Calculated properties

PBEsol on rescaled r2SCAN geometries run on Rh (space group No. 225), cleavage fracture along a (111) sheet of He_i defects, 1 He per 4 primitive in-plane unit cells (planar density 4.0 × 10¹⁴ cm⁻²), electrically neutral cell, fracture plane between layers initially 2.19 Å apart (remark: not checked against measurements; may be of another magnetic state) finished: relaxed ΔW_sep per He atom (bulk-to-surface E_seg, negative if embrittling) = -5.09 eV, relative change in relaxed work of separation with respect to the pure crystal = -67.2 %, Griffith work of fracture after relaxation (both fracture surfaces together) = 1.611 J/m2